First-principles data

CuC<sub>3</sub>NH<sub>4</sub>I (P-1), isolated sheet, 1-layer
functional: r2SCAN+D4+SOC
conduction band minimum below the vacuum level: 3.42 eV